* dissociative electron capture by CuCl(NH2) in the gas phase giving CuCl + NH2⁻: CCSD(T)//ωB97X-D3(BJ) (remark: not checked against measurements) thermochemical threshold energy at 0 K 1.58 eV
* amorphous Al2O3 (7.2 F nm⁻²), reaction Al(NMe2)2* + F* → Al vacancy + AlF(NMe2)2(g) at a top Al atom (originally bonded to 2 O and 2 F), 1.11 nm² slab cell: r²SCAN+rVV10 (remark: not checked against measurements; a state may be metastable; one patch of a glass that a learned potential made; the surface is metastable, as it has a lower form) desorption energy of the etch product 3.07 eV
* low-density a-InGaZnO4 (ρ = 5.53 g/cm³), Ga atom (bonded to 4 O; 3.93 Å from the defect) at interstitial H (charge +1; as a hydroxyl; nearest metals Ga at 2.3 Å, Zn at 2.6 Å, Zn at 2.9 Å, Zn at 3.6 Å and Zn at 3.6 Å): LAK on r²SCAN geometries (remark: such values missed their lab check; a learned potential made the glass; includes a lasting rearrangement of the glass) quadrupole coupling C_Q of ⁷¹Ga 17.0 MHz
* a stack of La-doped HfO2/SiO2 on Si(001), interface 2, the first interface of SiO2 with HfO2: HSE (remark: one small model of the interface; this method missed its lab check) valence band offset (VBM of amorphous SiO2 less that of amorphous HfO2) -1.36 eV, conduction band offset (CBM of amorphous HfO2 less that of amorphous SiO2) -0.56 eV